Computed values

1. LiAuSb (P4/nmm): GGA-PBE N(E) within ~0.4 eV of EF 0.439 states/eV per atom
2. MoC (P6_3/mmc), using the MoN cell parameters: revTPSS (remark: doubtful: the average over energy may be far from the value at the Fermi level itself, and can even change the other way) N(E) within ~0.4 eV of EF 0.336 states/eV per atom